Simulation summary

rev-vdW-DF2 with HSE06 band edges predicts that Sb on the P site in cubic ordered InAs0.25P0.75 in #215 (an ordered alloy, with the pure elements as reservoirs) (remark: not checked against measurements) has a defect formation energy E^f for a mid-gap Fermi level of 0.68 eV and a preferred defect charge q with the electron chemical potential at mid-gap of 0.00 e.
HSE gives Pd on the Al site in zincblende aluminum arsenide (with the pure elements as reservoirs) (remark: a hybrid suits this metal reservoir poorly; not checked against measurements) a defect formation energy E^f for a mid-gap Fermi level of 2.42 eV, a preferred defect charge q with the electron chemical potential at mid-gap of -1 e, a defect formation energy at the valence band maximum (q = +1) of 2.15 eV, a defect formation energy at the valence band maximum (q = 0) of 2.65 eV, a defect formation energy at the valence band maximum (q = -1) of 3.46 eV and a defect formation energy at the valence band maximum (q = -2) of 5.17 eV.
HSE predicts that H on As's site in cubic BAs in F-43m (with the pure elements as reservoirs) (remark: not checked against measurements) has a defect formation energy E^f for a mid-gap Fermi level of 4.82 eV, a preferred defect charge q with the electron chemical potential at mid-gap of 0.00 e, a defect formation energy at the valence band maximum (q = +1) of 4.39 eV, a defect formation energy at the valence band maximum (q = 0) of 4.82 eV and a defect formation energy at the valence band maximum (q = -1) of 5.85 eV.
r2SCAN with HSE06 band edges predicts that Bi on the Si site in orthorhombic disilicon dinitride oxide in #36 (with the pure elements as reservoirs) (remark: not converged with the cell's size; not checked against measurements) has a defect formation energy E^f for a mid-gap Fermi level of 7.44 eV and a preferred defect charge q with the electron chemical potential at mid-gap of -1 e.
rev-vdW-DF2 with HSE06 band edges gives interstitial Ru in t-zirconia (with the pure elements as reservoirs) (remark: a lower state may be missing; not checked against measurements) a defect formation energy E^f for a mid-gap Fermi level of 3.46 eV and a preferred defect charge q with the electron chemical potential at mid-gap of 2 e.
r2SCAN with HSE06 band edges gives Sr on the Y site in bixbyite yttrium oxide (on the 8a site with 6 O neighbours at a mean 2.28 Å, with the pure elements as reservoirs) (remark: not checked against measurements) a defect formation energy E^f for a mid-gap Fermi level of 3.06 eV and a preferred defect charge q with the electron chemical potential at mid-gap of -1 e.
rev-vdW-DF2 with HSE06 band edges gives Ru on the Cd site in wurtzite cadmium sulfide in #186 (with the pure elements as reservoirs) (remark: not checked against measurements) a defect formation energy E^f for a mid-gap Fermi level of 2.90 eV and a preferred defect charge q with the electron chemical potential at mid-gap of 1 e.
rev-vdW-DF2 with HSE06 band edges gives Sr on Si's site in 4H-SiC in P63mc (on the 2a site with 4 C neighbours at a mean 1.88 Å, with the pure elements as reservoirs) (remark: not converged with the cell's size; not checked against measurements) a defect formation energy E^f for a mid-gap Fermi level of 7.03 eV and a preferred defect charge q with the electron chemical potential at mid-gap of -1 e.
r2SCAN with HSE06 band edges gives Hf on the Sn site in inverse spinel zinc orthostannate in #91 (with the pure elements as reservoirs) (remark: not checked against measurements) a defect formation energy E^f for a mid-gap Fermi level of -5.20 eV and a preferred defect charge q with the electron chemical potential at mid-gap of 0.00 e.
HSE predicts that interstitial Cl in tungstenite (tungsten disulfide) in #194 (with the pure elements as reservoirs) (remark: a lower state may be missing; not checked against measurements) has a defect formation energy E^f for a mid-gap Fermi level of 2.89 eV, a preferred defect charge q with the electron chemical potential at mid-gap of -1 e, a defect formation energy at the valence band maximum (q = +1) of 2.97 eV and a defect formation energy at the valence band maximum (q = -1) of 3.68 eV.
r2SCAN+rVV10 with HSE06 band edges predicts that La on the Ga site in cubic gallium antimonide (with the pure elements as reservoirs) (remark: an unsure finite-size correction; not converged with the cell's size; not checked against measurements) has a defect formation energy E^f for a mid-gap Fermi level of -0.18 eV and a preferred defect charge q with the electron chemical potential at mid-gap of 0.00 e.
rev-vdW-DF2 with HSE06 band edges predicts that interstitial Mo in wurtzite aluminum nitride (with the pure elements as reservoirs) (remark: a lower state may be missing; not checked against measurements) has a defect formation energy E^f for a mid-gap Fermi level of 9.09 eV and a preferred defect charge q with the electron chemical potential at mid-gap of 1 e.